First-principles data

Q: What does WC give for rock-salt cadmium monosulfide (under uniaxial strain of +1% in the [110] direction) (remark: doubtful: the gap is so narrow that the bands may be crossed or inverted)?
A: The calculated band-gap energy is 0.08 eV.
When unstrained CdS (P63mc) is measured, the band gap is 2.53 eV (298 K).

Task: estimate the DFT (PBEsol) result for Al3PAs2 (I-4m2) (remark: doubtful).
Answer: effective mass of electrons 0.31 m0

Task: estimate the DFT (PBEsol) result for Ta<sub>2</sub>Ba<sub>3</sub>O<sub>8</sub> (R-3m).
Answer: ΔH<sub>f</sub> -3.02 eV atom⁻¹

Q: What does r2SCAN meta-GGA give for ZnMoNb<sub>2</sub> (P4/mmm) (under uniaxial strain of -2.25% in the [110] direction)?
A: The ⟨ε<sub>⊥</sub>⟩ is 0.813 %.

Q: What does DFT (PBEsol) give for 1T-palladium diselenide (strained +2.25% in shear between [0001] and [1-100])?
A: The lowest optical phonon frequency at Γ (imaginary shown as negative) is 111.9 cm^-1.

Q: What does PET-OMat-S (machine-learned potential) give for Cu<sub>2</sub>AuPtPd (Cm)?
A: The transverse wave speed c<sub>T</sub> in a polycrystalline solid is 1.733 km/s and the θ<sub>D</sub> from the mean sound velocity is 238.2 K.

Task: estimate the MS0 result for BaSrAu2Si4P6 (Pm).
Answer: effective mass of electrons 0.63 m0

Q: What does DFT (PBEsol) give for GaIn<sub>3</sub>Ca<sub>2</sub>Te<sub>8</sub> (Pm)?
A: The lowest optical phonon frequency at Γ (imaginary shown as negative) is 28.03 cm^-1.

Q: What does HISS give for ordered GeS<sub>0.8</sub>Te<sub>0.2</sub> (R-3m) (remark: doubtful)?
A: The hole effective mass m<sub>h</sub>* harmonically averaged over directions is 0.049 m0.

Task: estimate the r2SCAN+rVV10 result for Pt2Te2ClF3 (P1).
Answer: bulk modulus K 29 GPa

Q: What does DSH give for Ba4MgS5 (R-3m)?
A: The calculated band-gap energy is 3.68 eV.

Task: estimate the DFT (PBEsol) result for Ba<sub>3</sub>SiS<sub>4</sub>O (R3m).
Answer: elastic constant C<sub>33</sub> 49.78 GPa, elastic constant C<sub>44</sub> 14.48 GPa, VRH Poisson's ratio 0.343, aggregate compressional wave velocity V<sub>P</sub> 4.043 km/s, transverse wave speed c<sub>T</sub> in a polycrystalline solid 1.977 km/s and θ<sub>D</sub> from the mean sound velocity 220.3 K